Simulation summary

compound	theory	remark	200 °C forward rate constant per site at unit coverages, log10(k/s⁻¹)	300 °C forward rate constant per site at unit coverages, log10(k/s⁻¹)	400 °C forward rate constant per site at unit coverages, log10(k/s⁻¹)	lg(k_rev/s⁻¹) at 300 °C, site-normalised, unit coverages
reaction Ru(Cp)* + O* → Ru* + cyclo[CH(O)CHCHCHCH]* on Ru(10-15)	harmonic transition-state theory on rev-vdW-DF2	this method missed its lab check on barriers; the saddle is only one stage's, and another may be higher; the barrier may be far too high, as the path may not begin at the reactant's lowest pose; DFT didn't follow the whole path	-12.3	-7.9	-4.8	8.2